monoclinic VCo$_{4}$Ni$_{3}$Si$_{4}$ (Pm, monoclinic) / DFT-PBEsol / mean atomic volume: 11 Å³/atom
AlIn$_{4}$GaTe$_{3}$Se$_{3}$, nanosheet, +0.75% biaxial strain in its plane / DFT-PBEsol / ΔE vs. the undeformed cell: 0.592 meV per atom / mean normal membrane stress (tension positive): 0.514 N/m